Calculated properties

r2SCAN meta-GGA run on HfTa4Nb (P-3m1) finished: average net Bader charge per Hf atom = 0.87 e, average net Bader charge per Ta atom = -0.24 e, average net Bader charge per Nb atom = 0.08 e
r2SCAN meta-GGA run on K₃Pt₂O₆ (R3̄, rhombohedral) finished: average net Bader charge per K atom = 0.86 e, average net Bader charge per Pt atom = 1.60 e, average net Bader charge per O atom = -0.97 e
r2SCAN+U+rVV10 run on MgV₆O₅F₁₉ (P1, triclinic) finished: average net Bader charge per Mg atom = 1.80 e, average net Bader charge per V atom = 2.44 e, average net Bader charge per O atom = -0.86 e, average net Bader charge per F atom = -0.64 e
r2SCAN meta-GGA run on Ni₅Cu₂Zn₄ (P1̄, triclinic) finished: average net Bader charge per Ni atom = -0.17 e, average net Bader charge per Cu atom = -0.04 e, average net Bader charge per Zn atom = 0.23 e
r2SCAN meta-GGA run on Mn₃Pd₁₂Ga (P4/mmm, tetragonal) finished: average net Bader charge per Mn atom = 0.97 e, average net Bader charge per Pd atom = -0.30 e, average net Bader charge per Ga atom = 0.69 e
r2SCAN meta-GGA run on Y2RuCu (Fm-3m) finished: average net Bader charge per Y atom = 1.51 e, average net Bader charge per Ru atom = -1.98 e, average net Bader charge per Cu atom = -1.04 e
r2SCAN meta-GGA run on ZrV₄W (F4̄3m, cubic) finished: average net Bader charge per Zr atom = 1.29 e, average net Bader charge per V atom = -0.02 e, average net Bader charge per W atom = -1.22 e
r2SCAN meta-GGA run on Pd3CuAu2 (Cmmm) finished: average net Bader charge per Pd atom = -0.03 e, average net Bader charge per Cu atom = 0.32 e, average net Bader charge per Au atom = -0.11 e